cubic Ga3AlP4 [#215], K interstitial (K_i), alloy with an ordered atomic arrangement / DD-RSH-CAM (remark: this charge state isn't settled) / distance from the K atom to its nearest neighbour, P (charge -1) 2.73 Å